Within r²SCAN+U, FeF4 (space group P1) is found to have a maximum magnetic moment on an individual atom of 3.94 μB, a magnetization of 0.25 T and an energy gain of the FM state over the most stable alternative spin configuration of -15 meV per magnetic atom.
Within GGA-PBE, TlInTe2 (space group P42/mmc) is found to have a density of 6.55 g/cm3, a formation energy with respect to competing phases of 58 meV per atom, an E_coh of 2.60 eV atom⁻¹ and a Fermi-level density of states of 0.17 per eV per atom.
Gd2MgPd2 (space group P4/mbm) was studied in r²SCAN, where its K0 equals 77 GPa.
Dy2O2IBr (space group P4mm) was studied in rev-vdW-DF2 (remark: 4f moments left out), where its net magnetic moment per unit area of a freestanding monolayer equals 0 μB per nm².
Within r²SCAN, Rb2WBr6Cl (space group I41/amd) is found to have a K0 of 10 GPa.
Al2Pt2Rh (space group I4/mmm) was studied in PET-MAD, harmonic, on a structure that the potential relaxed and DFT didn't, where its lowest Γ-point optical phonon frequency from a machine-learned potential (negative if imaginary) equals 55 1/cm, its highest Γ-point phonon frequency without LO-TO splitting (machine-learning potential) equals 368 1/cm, its phonon ω_min over cell-doubling q (ML potential, < 0 if imaginary) equals 34 1/cm, its largest imaginary phonon frequency from a machine-learning potential (given as negative, 0 if none) equals 0 1/cm, its maximum phonon frequency (machine-learning potential) equals 399 1/cm and its ⟨ωph⟩ (ML potential) equals 192 1/cm.
infinite-layer CuO2Sr (space group P4/mmm) was studied in GGA-PBE, where its heat of formation equals -1.7 eV atom⁻¹.
Within r²SCAN, ordered Ba0.5Ca1.5SiO4 (space group P21/m) is found to have a heat of formation of -3.3 eV atom⁻¹.
Within r²SCAN, NiPd2Te2 (space group Ibam) is found to have an average volume per atom of 19 Å³ per atom.
mercury(I) tellurite (space group Pma2) was studied in r²SCAN+D4, where its heat of formation equals -0.7 eV atom⁻¹.
fenaksite (FeKNaO10Si4) was studied in r²SCAN+U, where its heat of formation equals -2.8 eV atom⁻¹.
Within r²SCAN, ilmenite-type CuO3V (space group R-3) is found to have a density of 5.47 g/cm3, a formation energy with respect to competing phases of -3 meV per atom and an E_coh of 5.33 eV atom⁻¹.
Within r²SCAN+rVV10, CsLuHf2O6 (space group P-3m1) is found to have an average volume per atom of 14 Å³ per atom.
ordered Cs0.5Rb0.5ScCl3 (space group P63/mmc) was studied in r²SCAN+rVV10, where its net magnetization equals 0.0 μB per atom.
Within r²SCAN, BKS3 (space group P21/c) is found to have a shear modulus of elasticity of 12 GPa and an E-modulus of 31 GPa.
Within r²SCAN, Pt3ScY2 (space group Pnma) is found to have a calculated E_gap of 0.0 eV.